| crystal | symmetry | method | result |
|---|---|---|---|
| Ru$_{3}$Ga | Fm-3m | HSE12s | density of states N(E) averaged over approximately E$_{F}$ ± 0.2 eV 0.546 states/eV per atom; spin polarization near the Fermi level 85.11 %; single-crystal elastic constant C11 95.81 GPa; single-crystal elastic constant C12 343.2 GPa; single-crystal elastic constant C44 161.9 GPa; maximum spin magnetic moment on a single atom 2.182 μ_B |
| ZrNiAuAl | P-3m1 | EAM (force field) | atomic volume 17.8 A^3/atom |